| crystal | space group | system | theory | remark | formation energy E$_{f}$ [eV] |
|---|---|---|---|---|---|
| tetragonal SnAuAg$_{2}$ | P4/mmm, #123 | neutral gold vacancy (V$_{\mathrm{Au}}$), relative to the pure elements, supercell of 32 atoms | r2SCAN | - | 0.6 |
| tetragonal BiAgPd$_{6}$ | P4/mmm, #123 | neutral silver self-interstitial (Ag$_{\mathrm{i}}$), relative to the pure elements, supercell of 32 atoms | HSE06 | doubtful: it includes the strain energy of another functional's geometry | 4.0 |
| rhombohedral NiBa$_{2}$P | R3m, #160 | neutral barium vacancy (V$_{\mathrm{Ba}}$) (site 2 of 2), relative to the pure elements, supercell of 28 atoms | BEEF-vdW | doubtful: it includes the strain energy of another functional's geometry | 1.6 |
| Ga5AlN5As | P3m1 | neutral As vacancy, 48-atom cell, from the pure elements | PBEsol | doubtful | -1.0 |
| rhombohedral HfIn$_{2}$MgO$_{6}$ | R3, #146 | neutral magnesium-on-indium antisite defect (Mg$_{\mathrm{In}}$) (site 1 of 2), relative to the pure elements, supercell of 40 atoms | PBEsol | - | -0.2 |
| orthorhombic BiPd$_{3}$Ca | Imma, #74 | neutral bismuth-on-calcium antisite defect (Bi$_{\mathrm{Ca}}$), relative to the pure elements, supercell of 30 atoms | r2SCAN | - | 1.7 |
| HfCo2Ga | P63/mmc | neutral Co vacancy, 32-atom cell, from the pure elements | PET-OMat-S (machine-learned potential) | - | 0.9 |
| BiCuSeTe | - | neutral selenium-on-copper antisite defect (Se$_{\mathrm{Cu}}$) in a sheet, relative to the pure elements, supercell of 32 atoms | MACE-MPA-0 (machine-learned potential) | - | 1.0 |